Q: What does HSE06@PBE give for a 2D sheet of AlSe [P63mc, no. 186] (4 monolayers)?
A: The calculated E_gap is 2.0 eV.